Simulation summary

With r2SCAN+D3(BJ)-ATM+SOC, we obtain for Ba8Pd3Cu [R-3m] a DOS within ~0.4 eV of E_F of 0.772 states/eV per atom.

With BLYP, we obtain for beryllium at the copper position (BeCu) (4-fold site) in Cu4O3 [I41/amd, no. 141] (12.5% Be) a DOS within ~0.4 eV of E_F of 0.351 states/eV per atom, a spin polarization P close to the Fermi level of -6.52 %, a cell spin magnetic moment of 1.952 Bohr magnetons and a largest single-site spin moment (m_max) of 0.438 Bohr magnetons.

With r2SCAN, we obtain for gold at the rhodium position (AuRh) (site 1 of 2) in NbRh [Pmma, no. 51] (1 in 12) a DOS within ~0.4 eV of E_F of 0.819 states/eV per atom.

With r2SCAN, we obtain for gallium at the tantalum position (GaTa) (site 3 of 3) in 4Ha-tantalum(IV) selenide (1 in 12) a DOS within ~0.4 eV of E_F of 0.561 states/eV per atom.

With TASK, we obtain for boron at the nitrogen position (BN) (site 5 of 5) in CHf6N7Zr2 [Pmmm, no. 47] (1 in 14) a DOS within ~0.4 eV of E_F of 0.222 states/eV per atom.

Calculations on Hf substituting for Zr (site 1 of 4) in Zr5Ti3N8 [Cmm2] (1 in 10) with HSE06 yield a DOS within ~0.4 eV of E_F of 0.306 states/eV per atom.

Calculations on cadmium at the silver position (CdAg) in AgPt3 [I4/mmm, no. 139] (1 in 8) with optB88-vdW yield a DOS within ~0.4 eV of E_F of 1.075 states/eV per atom.

With LDA, we obtain for Rh5Sn [Cmmm] a DOS within ~0.4 eV of E_F of 1.197 states/eV per atom.

Calculations on a neutral In vacancy (site 2 of 2) in YIn3Te4 [R-3m] (32-atom cell) with r2SCAN yield a DOS within ~0.4 eV of E_F of 0.197 states/eV per atom.

Calculations on InIrRhZn [P-43m, no. 215] with PBEsol (remark: doubtful) yield a DOS within ~0.4 eV of E_F of 0.367 states/eV per atom.

With OFR2, we obtain for a neutral platinum vacancy defect (VPt) in PtRu [R-3m, no. 166] (32-atom cell) a DOS within ~0.4 eV of E_F of 1.285 states/eV per atom.

With PBEsol, we obtain for Cu7PtAu [Imm2] a DOS within ~0.4 eV of E_F of 0.316 states/eV per atom and a ΔH_mix relative to Pt8Au (Immm) and Cu8Au (Immm) of -60.52 meV per atom.

Calculations on Cu3Ga6La2 [P-62m, no. 189] with r2SCAN yield a DOS within ~0.4 eV of E_F of 0.479 states/eV per atom.

With optB88-vdW, we obtain for LaPdSn [Pnma, no. 62] a DOS within ~0.4 eV of E_F of 0.731 states/eV per atom.

Calculations on antimony at the zinc position (SbZn) in NTi2Zn MAX phase (1 in 8) with rev-vdW-DF2 yield a DOS within ~0.4 eV of E_F of 0.499 states/eV per atom.

With WC, we obtain for a neutral tungsten vacancy defect (VW) (site 1 of 2) in N4NbTiW2 [Amm2, no. 38] (24-atom cell) a DOS within ~0.4 eV of E_F of 0.257 states/eV per atom.